Computed values

compound	system	functional	remark	result
near-interfacial V_O in an amorphous ZrO2/Al2O3 bilayer, both layers amorphous	1.9 Å into the amorphous Al2O3 from interface 1, total charge 0, reaction: the O vacancy + H2 → 2 H on its cations	HISS	one path at one site in one model; not checked against measurements	forward barrier 1.29 eV; reverse barrier 2.63 eV; reaction energy (final less initial state) -1.34 eV
atomic Cl adsorbed on Al/Cu-terminated θ-CuAl2(101)	-	r²SCAN+rVV10//rev-vdW-DF2	the same calculation in rev-vdW-DF2 missed its lab check	adsorption energy (negative if bound) -3.99 eV; formation energy (against HCl(g) and H2(g)) -1.72 eV
a C vacancy near the interface of SiO2 on the polar faces of 4H-SiC (model 3)	1.2 Å into the 4H-SiC from interface 1, the Si face, (0001), of 4H-SiC against SiO2, at a site bonded to 4 Si, Fermi level at the VBM of 4H-SiC, against graphite	DFT-r2SCAN	one site in one model; not converged with the cell's size; not checked against measurements	formation energy (charge -2) 9.03 eV
gaseous SOBr	name: bromooxosulfur	binary-encounter-Bethe (BEB) theory on G0W0 levels//ωB97X-D3(BJ)	not checked against measurements	total electron-impact ionization cross section at 70 eV 8.75 Å²; total electron-impact ionization cross section at 100 eV 8.47 Å²; total electron-impact ionization cross section at 200 eV 6.66 Å²; total electron-impact ionization cross section at 500 eV 3.88 Å²; total electron-impact ionization cross section at 1000 eV 2.34 Å²